Computed values

## V2Mn3Al (space group Cmmm), -0.8% uniaxial strain along [100]
DFT (r2SCAN) results
remark: doubtful
longest Mn bond length in the first coordination shell: 3.043 Å
average transverse strain: 0.114 %

## Cr2MnSe4 (space group No. 2)
DFT (PBEsol) results
longest Mn bond length in the first coordination shell: 2.606 Å